First-principles data

According to HSE, the (110) surface of Mg2ZnSeS2 (Cmc21) (ending in MgZnSeS over Mg2S2, from the bulk band edges) has an electron affinity χ of 3.17 eV.
At the r2SCAN+rVV10 level, the (100) surface of Ga4Sb3As (P-43m) (ending in half a plane of SbAs over 2 Ga, from the bulk band edges) shows an electron affinity χ of 4.66 eV.
According to HSE, a (10-10)-oriented surface of Cs2S2O6 (cesium dithionate) (#186) (terminated by half a layer of Cs, with O beneath, from the bulk band edges) has an electron affinity χ of -0.36 eV.
According to r²SCAN, a Sr2NbN3(10-1) slab (#15) (SrNb-terminated, with N beneath, from the bulk band edges) has an electron affinity χ of 0.19 eV.
At the HSE level, the (201) surface of Ca2Ge7O16 (P-4b2) (ending in O over Ge, from the bulk band edges) shows an electron affinity χ of 2.97 eV.
At the HSE level, an Y2CuFeO6(11-3) slab (#14) (O-terminated, with 3 O beneath, from the bulk band edges) shows an electron affinity χ of 4.89 eV.
At the r²SCAN level, the (010) surface of Ba5ZrN4F2 (Amm2) (ending in F over 2 Ba, from the bulk band edges) (remark: The ionisation energy lies outside the usual range, so it may be wrong) shows an electron affinity χ of 0.22 eV.
According to HSE, a LuWO4Cl(001) slab (#2) (O-terminated, with W beneath, from the bulk band edges) has an electron affinity χ of 4.42 eV.
At the HSE level, the (10-12) surface of BaReH9 (P63/mmc) (ending in H over 2 H and 2 H, from the bulk band edges) shows an electron affinity χ of 2.36 eV.
At the HSE level, an IrP3O9(001) slab (#2) (terminated by half a layer of Ir, with O beneath, from the bulk band edges) shows an electron affinity χ of 2.69 eV.
According to HSE, a BeCdGe2As4(001) slab (#82) (terminated by half a layer of CdGe, with 2 As beneath, from the bulk band edges) has an electron affinity χ of 3.46 eV.
According to r²SCAN, a Dion–Jacobson CsBiNb2O7(210) slab (terminated by half a layer of O, with NbO2 beneath, from the bulk band edges) has an electron affinity χ of 4.33 eV.